Simulation summary

LiLuPdGe in F4̄3m, cubic | LDA | direction-averaged hole mass m_h (harmonic mean): 0.219 m_e
CuBSeS in P-4, 2 + 2 superlattice | r²SCAN | direction-averaged hole mass m_h (harmonic mean): 0.619 m_e | median energy of optical excitations: 5.447 eV
ordered Zn₀.₅Cd₀.₅CN₂ in P3̄m1, trigonal, periodic 3/3 multilayer | BEEF-vdW (remark: doubtful) | direction-averaged hole mass m_h (harmonic mean): 0.798 m_e
Ba₂GaNbO₆ in Fm3̄m, cubic | HSE06 (remark: doubtful) | direction-averaged hole mass m_h (harmonic mean): 1.304 m_e
ordered CuAl₀.₅Ga₀.₅O₂ in P2/c, monoclinic, periodic 2/2 multilayer | r²SCAN (remark: doubtful) | direction-averaged hole mass m_h (harmonic mean): 3.291 m_e
Cs₂MnCdBr₆ in P3̄m1, trigonal, periodic 1/1 multilayer | LDA+U (remark: doubtful) | direction-averaged hole mass m_h (harmonic mean): 0.856 m_e
YLuNb₂O₈ in C2, monoclinic, periodic 1/1 multilayer | PBEsol | direction-averaged hole mass m_h (harmonic mean): 1.753 m_e
In₃P₂As in I4̄m2, tetragonal | r²SCAN | direction-averaged hole mass m_h (harmonic mean): 0.129 m_e
ordered Sr₀.₅Ca₀.₅GeO₃ in P4/mmm, tetragonal, periodic 1/1 multilayer | PBEsol (remark: doubtful) | direction-averaged hole mass m_h (harmonic mean): 0.909 m_e
HfFeZn4 in F-43m | r²SCAN+SOC | direction-averaged hole mass m_h (harmonic mean): 0.361 m_e
Ca₂LaScCu₂Se₆ in P1̄, triclinic, periodic 2/2 multilayer | r²SCAN (remark: doubtful) | direction-averaged hole mass m_h (harmonic mean): 0.906 m_e
Zn2SeS in P-4m2, 1 + 1 superlattice | r²SCAN | direction-averaged hole mass m_h (harmonic mean): 0.360 m_e